| Compound | Space group | Case | Functional | Remark | Result | observed |
|---|---|---|---|---|---|---|
| PbBi4Nb2O11Te | Pmc21 | - | r²SCAN | - | volume 15.8 Å³/atom | - |
| GeWO5 | P-1 | - | r2SCANh, of the electrons alone, at long wavelengths | - | birefringence δ 0.098; n 2.151 | - |
| Cu2ZnSnTe2Se2 | C2 | (100) surface | r2SCAN+rVV10 | - | surface energy per unit area 0.45 J/m2 | - |
| La2Si2O7 | Pnma | - | r²SCAN | - | mass density 4.59 g/cm^3; energy above the convex hull of competing phases 19 meV atom⁻¹; crystal binding energy relative to isolated atoms 6.84 eV per atom | La2Si2O7 (type G (pseudo-orthorhombic, P21/n), P21/c): density = 4.61 g/cm³ (powder, 293 K, pycnometer) |
| Mg2VO3 | P-3m1 | - | r²SCAN | - | volume 9.4 Å³/atom | - |
| Cs2SnTe3 | P21/c | - | r2SCAN+rVV10 | - | calculated energy band gap 1.05 eV | - |
| Mg4BeSi10O25 | P2/c | - | r²SCAN | - | bulk modulus 65 GPa | - |
| Cs5Ga2 | P4/mmm | - | r²SCAN | - | mass density 2.48 g/cm^3; energy above the convex hull of competing phases 35 meV atom⁻¹; crystal binding energy relative to isolated atoms 1.37 eV per atom; density of states at the Fermi energy 0.47 per eV per atom | - |
| CaGe | Cmcm | spin-orbit: if heavy | r2SCAN with the coupling to phonons | - | γ (r2SCAN, with SOC correction if any) 1.90 mJ/(mol K²) | - |
| Mo2Os7C | P-6m2 | - | r²SCAN | - | reflectance at a wavelength of 58.4 nm from time-dependent density functional theory 41.7 %; reflectance at a wavelength of 30.4 nm from time-dependent density functional theory 1.4 %; absorption length at 58.4 nm (TDDFT) 3.8 nm; absorption length at 30.4 nm (TDDFT) 14.9 nm | - |
| CsLuGeO4 | Pna21 | - | r2SCANh | - | ε_inf 2.64; wavenumber of the lowest optical phonon at the Γ point -59 cm^-1; max. Gamma-point phonon frequency (incl. LO/TO splitting) 934 cm^-1 | - |
| Ag3PbGe4P6 | Fmm2 | - | Meep, on r2SCAN with the gap of HSE06 | - | WGP extinction ratio at 365 nm 55.9 dB; wire-grid polarizer transmittance at 365 nm 59 % | - |
| AcN | P63mc | - | r²SCAN | - | volume 24.9 Å³/atom | - |
| NaPrGeTeS2 | P3m1 | - | r2SCAN+rVV10 | 4f moments left out | magnetic moment per atom 0.00 μB per atom | - |
| KCaBrCl4 | Pnma | - | HSEsol | - | calculated energy band gap 3.48 eV | - |
| Mn2PdO6 | Pnnm | - | PBEsol+DMFT at 600 K with no U on the anions | - | threshold energy hν for an absorption coefficient of 5 per μm (insulator, DMFT) 0.9 eV; absorption coefficient at a wavelength of 633 nm from dynamical mean-field theory 30.2 per μm; DMFT-calculated reflectivity R at λ = 633 nm 40 %; paramagnetic band gap in the DMFT optical calculation 0.4 eV; DMFT solar absorptance of an insulating film 200 nm thick 88 % | - |